Calculated properties

We ran HSE06@PBE on tetragonal silver indium sulfide and found that its computed E_gap is 1.42 eV. Experiment gives AgInS2 (I-42d) a band gap of 1.87 eV (tetragonal chalcopyrite).